wurtzite GaN (P63mc), As on N's site next to Ca on Ga's site, charge 0, spin 1/2, about C3v symmetry, nucleus: Ga with 4 N at 1.94 to 1.95 Å, 4.52 Å from the atom with the most spin, mean of 6 alike; PBEsol on HSE06 geometries (remark: the isotropic part lacks core polarization); isotropic hyperfine parameter a(⁶⁹Ga) -4.81 MHz; dipolar hyperfine coupling T(⁶⁹Ga) (A∥ = A_iso + 2T) 1.30 MHz